First-principles data

[DFT (PBEsol)] Al2ZrO5 (Cmcm): compression modulus = 168 GPa
[revPBE] A-type Y2O3 (P-3m1), (11-20) surface, 11.0 Å film: ionization potential = 4.16 eV